BaMg2Si2O7 (Cmcm, No. 63) by r2SCAN+U ΔSCF, scaled to measurement -> estimated energy of Ce³⁺'s lowest 4f-5d absorption 4.36 eV